| Crystal | System | Theory | Height h of Al above the top atoms of the bare surface [Å] | Al displacement from the ideal lattice site [Å] | Shortest d(Al–Ti) [Å] | AIM atomic charge q_Al [e] | Maximum host-atom displacement [Å] |
|---|---|---|---|---|---|---|---|
| single Al_N substitutional defect in the first atomic layer of TiN(100) | off-site relaxation of Al | rev-vdW-DF2 | 1.45 | 1.45 | 2.72 | -0.55 | 0.14 |